| Crystal | System | Theory | Remark | Result |
|---|---|---|---|---|
| N vacancy plus F close to the interface between Al₂O₃ and the (0001) face of GaN | 4.1 Å into the GaN from interface 1, the Ga face, (0001), of GaN against Al2O3 | HISS | one site in one model; the same calculation in HSE06 missed its lab check | thermodynamic charge-state transition energy (+2/0) from the valence band top of GaN 3.08 eV |
| •N≡Ga3 dangling bond with an added F, near the interface of SiO₂ on polar-face GaN | 1.1 Å into the GaN from interface 2, the N face, (000-1), of GaN against SiO2 | r2SCAN | one site in one model; a lower structure may be missing; the passivant doesn't stay bonded at the defect; the defect moves or rebonds away from this site; the same calculation in HSE06 missed its lab check | thermodynamic charge-state transition energy (0/-2) from the valence band top of GaN 1.69 eV |